First-principles data

TiBe4Zn in Cmmm by r²SCAN → net magnetic moment μ 0.00 Bohr magnetons per atom
beta-Li3PO4 in Pmn2_1, gap: HSE06, wavelength: 589, thickness: 500 by r2SCAN with independent particles and HSE06's gap, where absorption reaches 1 per μm (remark: by direct transitions alone, 0.76 eV above the indirect gap) → photon energy at which the absorption coefficient reaches 1 μm⁻¹ 8.77 eV
NaGeO(PO4) in Pna21 by r²SCAN → calculated energy gap 4.55 eV
hexagonal NbReSi in P-62m by r²SCAN → density 11.45 g/cm3, energy above the convex hull of competing phases 9 meV/atom, cohesion energy 6.78 eV per atom, total DOS at the Fermi energy 0.70 per eV per atom
orthorhombic MnV2O5 in Cmcm by r²SCAN → mean atomic volume 13.0 Å3/atom
monoclinic V3Tc2F15 in C2 by r2SCAN+U → net magnetic moment μ 0.10 Bohr magnetons per atom
hexagonal CsKSe in P6_3/mmc by r2SCAN+rVV10 → first-step mass loss due to Se release 31.5 %
monoclinic CsAuCl3 in C2/m by r2SCAN+rVV10 → heat of formation -1.27 eV per atom
cubic SrPtTe in F-43m by PBE → net magnetic moment μ 0.00 Bohr magnetons per atom
monoclinic La2Si2O7 in C2/m by PBE → heat of formation -3.16 eV per atom
rhombohedral BiBO3 in R-3c by r²SCAN → density 6.81 g/cm3, energy above the convex hull of competing phases 16 meV/atom, cohesion energy 5.34 eV per atom
orthorhombic CuMn2S3 in Cmc2_1 by r²SCAN → density 3.78 g/cm3, cohesion energy 4.01 eV per atom, total DOS at the Fermi energy 0.447 per eV per atom